Computed values

- Zr2VS4Te2 (Cm): HISS maximum local spin moment 1.808 μ_B
- monoclinic Sr2MgPt2Sn3 (#8), Cd_Sn (site 3 of 3), 1 in 12: r2SCAN electronic DOS in a window of about ±0.4 eV centered on the Fermi energy 0.389 states/eV per atom
- monoclinic barium metatantalate (#12), (010) surface, 7.8 Å film: SG4 (remark: doubtful: it includes the strain energy of another functional's geometry) surface energy σ 0.7 J m⁻²
- CaMg5Ag2 (Immm), (010) surface, 8.7 Å film: MACE-MPA-0 (machine-learned potential) surface energy σ 0.7 J m⁻²
- Mg2SnSiAs4 (I-4): HSE06 calculated minimum direct band gap 1.832 eV, hole effective mass m_h* harmonically averaged over directions 0.290 m_e
- W2Mo8Cr (C2/m), (001) surface, 13.4 Å film: HSE06 electron work function 3.8 eV
- tetragonal Co4NiAl5 (#123), (110) surface, 6.0 Å film: LDA electron work function 4.9 eV
- cubic Zr3Zn3N (#227), O_N, 1 in 4: LDA (remark: doubtful: the average over energy may be far from the value at the Fermi level itself, and can even change the other way) electronic DOS in a window of about ±0.4 eV centered on the Fermi energy 0.685 states/eV per atom
- orthorhombic MgTeMoO6 (#18), freestanding sheet, 2 layers: EV93 electron affinity 4.3 eV
- tetragonal HfTaGe (#139), (100) surface, 7.7 Å film: HSE06 calculated energy gap 0.0 eV
- Pt2SnBi, (001) surface slab, about 15 Å thick ({10-10} on the underlying hexagonal axes), with As for the outermost Bi: PBEsol (remark: doubtful) electronic DOS in a window of about ±0.2 eV centered on the Fermi energy 0.523 states/eV per atom
- high-temperature hexagonal barium monoaluminate, P_O (5-fold site), 1 in 24: r2SCAN calculated width of the largest electronic gap close to E_F 3.083 eV; vs measured: undoped BaAl2O4 (P63): band gap 5.8 eV (approximate)
- tetragonal HfNi2Si2 (#139), Al_Ni, 1 in 10: r2SCAN substitution energy 1.0 eV
- rhombohedral MgTi4S8 (#166), Se_S (4-fold site), 12.5% Se: GFN1-xTB (tight binding) electronic DOS in a window of about ±0.4 eV centered on the Fermi energy 1.866 states/eV per atom
- ZrCuAl (P-6m2), (11-20) surface, 8.4 Å film: PET-MAD-S 1.6 (machine-learned potential) surface energy σ 1.9 J m⁻²
- PbRuTeO6 (P312), (11-20) surface, 10.5 Å film: HSE06 maximum local spin moment 1.500 μ_B
- hexagonal BaMgCu2 (#194), (10-10) surface, 7.8 Å film: PBEsol surface energy σ 1.0 J m⁻²
- TaH2 (Fm-3m), (111) surface, 5.2 Å film: PBEsol calculated energy gap 0.0 eV
- orthorhombic Mg3Ga2Al (#72): TASK electronic DOS in a window of about ±0.4 eV centered on the Fermi energy 0.250 states/eV per atom
- trigonal Pb2SnSeTe2 (#156): PBEsol c33 69.11 GPa, c44 47.43 GPa, Poisson's ratio (Hill) 0.249, aggregate compressional wave velocity V_P 3.337 km s⁻¹, transverse elastic wave velocity in the polycrystal 1.929 km s⁻¹, θ_D from the mean sound velocity 203.2 K
- tetragonal Nb2IrSi2 (#127): r2SCAN unit-cell edge length a 6.106 Å, unit-cell edge length c 4.051 Å, D_calc 9.546 g/cm^3, average nearest-neighbor distance 2.474 Å, minimum distance between any two atoms 2.334 Å
- triclinic AlGa3Ge4O14 (#1): r2SCAN mean Ga–neighbor distance (5 nearest neighbors) 1.922 Å
- trigonal TiSn3S2Se6 (#156): r2SCAN+D3(BJ) unit-cell edge length a 3.722 Å, unit-cell edge length c 24.43 Å
- AuSnInSe3 (Cmcm), (010) surface, 13.9 Å film: r2SCAN surface energy σ 0.2 J m⁻²